Simulation summary

Compound & Space group & Functional & Formation energy per atom [eV per atom] \\
\hline
trigonal CaScCu$_2$Si$_2$ & P$\bar{3}$m1, #164 & HSE06 & -0.6 \\
orthorhombic Al$_2$BiSbO$_8$ & Cmmm, #65 & MACE-MPA-0 (machine-learned potential) & -2.0 \\
triclinic VZr$_2$Se$_3$S$_3$ & P1, #1 & BEEF-vdW & -1.2 \\
rhombohedral Ta$_2$SiC & R$\bar{3}$m, #166 & LDA & -0.4 \\
rhombohedral Ta$_2$GaC & R3m, #160 & LAK & -0.6 \\
tetragonal In$_4$NPAs$_2$ & P$\bar{4}$m2, #115 & r2SCAN & -0.2 \\
tetragonal CaSc$_2$Au$_3$ & P4/mmm, #123 & SevenNet-l3i5 (machine-learned potential) & -0.8 \\
tetragonal HfPdCu & P4/nmm, #129 & optB86b-vdW & -0.5 \\